{"compound": "amorphous InGaZnO4", "system": "In atom (bonded to 5 O; 2.52 Å from the defect) at interstitial H (charge +1; as a hydroxyl; nearest metals In at 2.3 Å, Ga at 2.4 Å, In at 2.5 Å, Ga at 2.6 Å and Ga at 2.9 Å)", "method": "r2SCAN", "remark": "not checked against measurements; a learned potential made the glass; without the cell's charged background, about 0.2 eV higher per unit of positive charge; with the core hole its sign may differ", "ΔEB(In 1s, initial state) with respect to the pristine-film In average [eV]": 0.41, "initial-state ΔBE(In 1s) vs. the same atom without the defect [eV]": 0.21}
{"compound": "amorphous In-Ga-Zn-O (In:Ga:Zn = 3:1:2)", "system": "In atom (bonded to 6 O; to 5 O without the defect; 2.58 Å from the defect) at interstitial H (charge +1; as a hydroxyl; nearest metals Zn at 2.5 Å, Ga at 2.5 Å, In at 2.6 Å, In at 2.8 Å and In at 2.9 Å)", "method": "r2SCAN", "remark": "not checked against measurements; a learned potential made the glass; without the cell's charged background, about 0.2 eV higher per unit of positive charge; with the core hole its sign may differ", "ΔEB(In 1s, initial state) with respect to the pristine-film In average [eV]": -0.02, "initial-state ΔBE(In 1s) vs. the same atom without the defect [eV]": 0.20}
{"compound": "amorphous In2O3", "system": "In atom (bonded to 6 O; 3.86 Å from the defect) at an O vacancy (charge +2; the missing O was bonded to 3 In; nearest metals In at 2.1 Å, In at 2.5 Å, In at 3.3 Å, In at 3.4 Å and In at 3.5 Å)", "method": "r2SCAN", "remark": "not checked against measurements; a learned potential made the glass; includes a lasting rearrangement of the glass; without the cell's charged background, about 0.2 eV higher per unit of positive charge; with the core hole its sign may differ", "ΔEB(In 1s, initial state) with respect to the pristine-film In average [eV]": -0.54, "initial-state ΔBE(In 1s) vs. the same atom without the defect [eV]": -0.09}
{"compound": "amorphous In-Ga-Zn-O (In:Ga:Zn = 4:2:3)", "system": "In atom (bonded to 5 O; 2.25 Å from the defect) at an O vacancy holding one H (charge +1; as H on metal; the missing O was bonded to 3 In; nearest metals In at 2.0 Å, In at 2.2 Å, In at 2.2 Å, Ga at 3.0 Å and Zn at 3.1 Å)", "method": "r2SCAN", "remark": "not checked against measurements; a learned potential made the glass; without the cell's charged background, about 0.2 eV higher per unit of positive charge; with the core hole its sign may differ", "ΔEB(In 1s, initial state) with respect to the pristine-film In average [eV]": 0.64, "initial-state ΔBE(In 1s) vs. the same atom without the defect [eV]": 0.64}
{"compound": "amorphous In-Ga-Zn-O (In:Ga:Zn = 3:2:1)", "system": "In atom (bonded to 5 O and 1 H; to 6 O without the defect; 2.12 Å from the defect) at an O vacancy holding one H (charge +1; as H on metal; the missing O was bonded to 3 In and 1 Ga; nearest metals In at 1.9 Å, In at 2.2 Å, In at 2.6 Å, Ga at 2.7 Å and In at 3.8 Å)", "method": "r2SCAN", "remark": "not checked against measurements; a learned potential made the glass; without the cell's charged background, about 0.2 eV higher per unit of positive charge; with the core hole its sign may differ", "ΔEB(In 1s, initial state) with respect to the pristine-film In average [eV]": 0.12, "initial-state ΔBE(In 1s) vs. the same atom without the defect [eV]": 0.23}
{"compound": "amorphous In-Ga-Zn-O (In:Ga:Zn = 2:2:1)", "system": "In atom (bonded to 5 O; 3.27 Å from the defect) at interstitial H (charge -1; as a hydroxyl; nearest metals Zn at 2.5 Å, In at 2.7 Å, Zn at 2.7 Å, In at 3.0 Å and Ga at 3.1 Å)", "method": "r2SCAN", "remark": "not checked against measurements; a learned potential made the glass; metals trap two of the electrons, and in HSE06 such forms are almost never as stable as charge +1; without the cell's charged background, about 0.2 eV higher per unit of positive charge; with the core hole its sign may differ", "ΔEB(In 1s, initial state) with respect to the pristine-film In average [eV]": 0.14, "initial-state ΔBE(In 1s) vs. the same atom without the defect [eV]": 0.04}
{"compound": "amorphous In-Ga-Zn-O (In:Ga:Zn = 4:1:1)", "system": "In atom (bonded to 6 O; 3.75 Å from the defect) at an O vacancy holding one H (charge -1; as H on metal; the missing O was bonded to 3 In and 1 Zn; nearest metals Zn at 1.6 Å, In at 2.1 Å, In at 2.2 Å, In at 3.6 Å and In at 3.7 Å)", "method": "r2SCAN", "remark": "not checked against measurements; a learned potential made the glass; it may ionize in a larger cell; metals trap two of the electrons, and in HSE06 such forms are almost never as stable as charge +1; includes a lasting rearrangement of the glass; without the cell's charged background, about 0.2 eV higher per unit of positive charge; with the core hole its sign may differ", "ΔEB(In 1s, initial state) with respect to the pristine-film In average [eV]": 0.14, "initial-state ΔBE(In 1s) vs. the same atom without the defect [eV]": -0.01}
{"compound": "amorphous In-Zn oxide (In:Zn = 5:1)", "system": "In atom (neighbours O at 2.03, 2.09, 2.11, 2.26 and 2.28 Å; nearest metal In at 2.99 Å; 2.39 Å from the defect) at interstitial H (charge +1; as a hydroxyl; nearest metals In at 2.4 Å, Zn at 2.5 Å, In at 2.6 Å, Zn at 2.9 Å and In at 3.2 Å)", "method": "r2SCAN", "remark": "not checked against measurements; a learned potential made the glass; without the cell's charged background, about 0.2 eV higher per unit of positive charge; with the core hole its sign may differ", "ΔEB(In 1s, initial state) with respect to the pristine-film In average [eV]": 0.30, "initial-state ΔBE(In 1s) vs. the same atom without the defect [eV]": 0.51}
{"compound": "In-Ga-O in the amorphous phase (In:Ga at. ratio 3:1)", "system": "In atom (bonded to 6 O; 3.73 Å from the defect) at an O vacancy holding one H (charge -1; as H on metal; the missing O was bonded to 2 In and 2 Ga; nearest metals Ga at 2.0 Å, In at 2.2 Å, In at 2.4 Å, Ga at 2.5 Å and Ga at 3.3 Å)", "method": "r2SCAN", "remark": "not checked against measurements; a learned potential made the glass; it may ionize in a larger cell; metals trap two of the electrons, and in HSE06 such forms are almost never as stable as charge +1; includes a lasting rearrangement of the glass; without the cell's charged background, about 0.2 eV higher per unit of positive charge; with the core hole its sign may differ", "ΔEB(In 1s, initial state) with respect to the pristine-film In average [eV]": -0.48, "initial-state ΔBE(In 1s) vs. the same atom without the defect [eV]": -0.14}
{"compound": "In-Ga-O in the amorphous phase (In:Ga at. ratio 1:1)", "system": "In atom (bonded to 6 O; to 7 O without the defect; 2.89 Å from the defect) at interstitial H (charge -1; as a hydroxyl; nearest metals In at 2.4 Å, In at 2.5 Å, Ga at 2.8 Å, In at 2.9 Å and In at 3.0 Å)", "method": "r2SCAN", "remark": "not checked against measurements; a learned potential made the glass; it may ionize in a larger cell; metals trap two of the electrons, and in HSE06 such forms are almost never as stable as charge +1; includes a lasting rearrangement of the glass; without the cell's charged background, about 0.2 eV higher per unit of positive charge; with the core hole its sign may differ", "ΔEB(In 1s, initial state) with respect to the pristine-film In average [eV]": 0.27, "initial-state ΔBE(In 1s) vs. the same atom without the defect [eV]": 0.05}
{"compound": "In-Zn-O in the amorphous phase (In:Zn at. ratio 1:3)", "system": "In atom (bonded to 5 O; to 6 O without the defect; 2.53 Å from the defect) at an O vacancy holding one H (charge +1; as H on metal; the missing O was bonded to 2 In and 2 Zn; nearest metals In at 2.1 Å, Zn at 2.2 Å, In at 2.5 Å, Zn at 2.7 Å and Zn at 2.7 Å)", "method": "r2SCAN", "remark": "not checked against measurements; a learned potential made the glass; without the cell's charged background, about 0.2 eV higher per unit of positive charge; with the core hole its sign may differ", "ΔEB(In 1s, initial state) with respect to the pristine-film In average [eV]": 0.23, "initial-state ΔBE(In 1s) vs. the same atom without the defect [eV]": 0.36}
{"compound": "amorphous In-Ga-Zn-O (In:Ga:Zn = 10:1:1)", "system": "In atom (bonded to 5 O; 3.78 Å from the defect) at an O vacancy (charge 0; the missing O was bonded to 3 In; nearest metals In at 1.9 Å, In at 2.0 Å, In at 2.3 Å, In at 3.5 Å and In at 3.8 Å)", "method": "r2SCAN", "remark": "not checked against measurements; a learned potential made the glass; it may ionize in a larger cell; with the core hole its sign may differ", "ΔEB(In 1s, initial state) with respect to the pristine-film In average [eV]": -0.08, "initial-state ΔBE(In 1s) vs. the same atom without the defect [eV]": 0.04}
{"compound": "amorphous In-Ga-Zn-O (In:Ga:Zn = 2:1:3)", "system": "In atom (bonded to 5 O; to 6 O without the defect; 2.51 Å from the defect) at interstitial H (charge -1; as a hydroxyl; nearest metals In at 2.5 Å, Zn at 2.7 Å, In at 2.8 Å, In at 2.8 Å and In at 3.1 Å)", "method": "r2SCAN", "remark": "not checked against measurements; a learned potential made the glass; it may ionize in a larger cell; metals trap two of the electrons, and in HSE06 such forms are almost never as stable as charge +1; includes a lasting rearrangement of the glass; without the cell's charged background, about 0.2 eV higher per unit of positive charge; with the core hole its sign may differ", "ΔEB(In 1s, initial state) with respect to the pristine-film In average [eV]": -0.06, "initial-state ΔBE(In 1s) vs. the same atom without the defect [eV]": 0.18}
{"compound": "amorphous In-Ga-Zn-O (In:Ga:Zn = 1:1:2)", "system": "In atom (bonded to 6 O; 3.74 Å from the defect) at an O vacancy (charge +2; the missing O was bonded to 1 In, 1 Ga and 2 Zn; nearest metals Zn at 1.7 Å, In at 2.3 Å, Ga at 2.5 Å, Zn at 3.1 Å and Zn at 3.3 Å)", "method": "r2SCAN", "remark": "not checked against measurements; a learned potential made the glass; includes a lasting rearrangement of the glass; without the cell's charged background, about 0.2 eV higher per unit of positive charge; with the core hole its sign may differ", "ΔEB(In 1s, initial state) with respect to the pristine-film In average [eV]": 0.20, "initial-state ΔBE(In 1s) vs. the same atom without the defect [eV]": 0.37}
{"compound": "amorphous In-Ga-Zn-O (In:Ga:Zn = 1:3:2)", "system": "In atom (bonded to 5 O; 4.00 Å from the defect) at an O vacancy holding one H (charge +1; as H on metal; the missing O was bonded to 2 In, 1 Ga and 1 Zn; nearest metals Ga at 1.7 Å, In at 2.1 Å, In at 2.6 Å, Zn at 2.6 Å and Ga at 3.7 Å)", "method": "r2SCAN", "remark": "not checked against measurements; a learned potential made the glass; without the cell's charged background, about 0.2 eV higher per unit of positive charge; with the core hole its sign may differ", "ΔEB(In 1s, initial state) with respect to the pristine-film In average [eV]": 0.32, "initial-state ΔBE(In 1s) vs. the same atom without the defect [eV]": 0.01}
{"compound": "amorphous In-Ga-Zn-O (In:Ga:Zn = 5:1:6)", "system": "In atom (bonded to 6 O; 2.59 Å from the defect) at an O vacancy holding two H (charge +2; as one H on metal and a hydroxyl; the missing O was bonded to 1 In, 1 Ga and 1 Zn; nearest metals Zn at 1.7 Å, Ga at 2.0 Å, In at 2.8 Å, Zn at 3.3 Å and Zn at 3.3 Å)", "method": "r2SCAN", "remark": "not checked against measurements; a learned potential made the glass; without the cell's charged background, about 0.2 eV higher per unit of positive charge; with the core hole its sign may differ", "ΔEB(In 1s, initial state) with respect to the pristine-film In average [eV]": -0.29, "initial-state ΔBE(In 1s) vs. the same atom without the defect [eV]": 0.30}